* SrCu2Se2(11-20) surface (space group P-3m1), slab thickness = 10.3 Å: DFT (PBEsol) electron affinity χ 2.90 eV
* Hf4C3S (space group P6_3/mmc), V_C^0 center (site 1 of 2), vs. pure elements, 48 atoms/cell: PET-OMAD-S (machine-learned potential) formation energy 1.67 eV